Simulation summary

crystal & symmetry & method & result \\
\hline
elpasolite Cs2NaLaBr6 & Fm-3m & r²SCAN+rVV10 & mean Bader charge (Cs) 0.88 e; mean Bader charge (Na) 0.87 e; mean Bader charge (La) 1.99 e; mean Bader charge (Br) -0.77 e \\
Cd$_{2}$P$_{2}$O$_{7}$·2H$_{2}$O & P-1 & r²SCAN shifted to the HSE06 gap & onset of direct absorption at 1 per μm 6.09 eV; calculated onset above band gap 0.80 eV; onset of direct absorption at 10 per μm 7.09 eV; direct absorption at 589 nm 0.00 per μm; efficiency of an ideal solar cell 0.5 μm thick by direct absorption 0.0 % \\
CaF$_{6}$KMo & P-31c & HSE06 hybrid DFT & sizes of the largest moments within atomic spheres (Mo) 1.76 μB \\
Y2Pd3Sn5 & Cmc21 & r2SCAN meta-GGA & volume 21.9 Å³ per atom \\